Q: What does HSE give for missing O atom with H added, near the boundary of amorphous Al2O3 on amorphous InGa3Zn2O8 (0.3 Å into the amorphous InGa3Zn2O8 from interface 1) (remark: one site in one model; a metastable level; the glass itself may hold the carrier; the passivant doesn't stay bonded at the defect; its depth differs with its charge; this method missed its lab check)?
A: The transition level above valence band of amorphous InGa3Zn2O8 (+2/+1) is 0.89 eV.

Q: What does HISS give for W_Ga point defect close to the interface of amorphous HfO2 on amorphous InGa3Zn2O8 (1.5 Å into the amorphous InGa3Zn2O8 from interface 1) (remark: one site in one model; the glass itself may hold the carrier; includes a wider rearrangement of the stack; the same calculation in HSE06 missed its lab check)?
A: The transition level above valence band of amorphous InGa3Zn2O8 (+3/+2) is 3.63 eV.